Simulation summary

Task: estimate the rev-vdW-DF2//r2SCAN+rVV10 result for the reaction Hf* + 4 F* + 4 H2O(g) → Hf vacancy + Hf(OH)4(g) + 4 HF(g) at a top Hf atom (originally bonded to 6 F; already out on the surface, 6.3 Å from its lattice site) on fluorinated monoclinic HfO2(-111), with 18.3 F per nm² (in a rebuilt form of the surface, 1.31 nm² cell) (remark: r2SCAN+rVV10 missed its lab check on which materials etch; the surface has many rebuilt forms, and lower ones may exist; the surface is metastable, as it has a lower form).
Answer: total reaction energy per atom removed 4.21 eV

Task: estimate the rev-vdW-DF2//r2SCAN+rVV10 result for the reaction Al* + 3 F* + 3 Hdmae(g) → Al vacancy + Al(dmae)3(g) + 3 HF(g) (dmae = 2-dimethylaminoethoxide) at a top Al atom (originally bonded to 5 F) on α-AlF3(01-12) at its fivefold site (1.92 nm² cell) (remark: r2SCAN+rVV10 missed its lab check on which materials etch).
Answer: total reaction energy per atom removed 4.67 eV

Q: What does RPBE//r2SCAN+rVV10 give for the reaction Mg* + 2 F* + 2 Si(CH3)3(OCH3)(g) → Mg vacancy + Mg(OCH3)2(g) + 2 SiF(CH3)3(g) at a top Mg atom (originally bonded to 5 F) on MgF₂(110) (1.58 nm² cell) (remark: r2SCAN+rVV10 missed its lab check on which materials etch)?
A: The total reaction energy per atom removed is 4.58 eV.

Task: estimate the RPBE//r2SCAN+rVV10 result for the reaction Sn* + 4 F* + 2 CH3COOH(g) → Sn vacancy + SnF2(CH3COO)2(g) + 2 HF(g) at a top Sn atom (originally bonded to 6 F) on SnF₄(001) (1.65 nm² cell) (remark: r2SCAN+rVV10 missed its lab check on which materials etch).
Answer: total reaction energy per atom removed 1.21 eV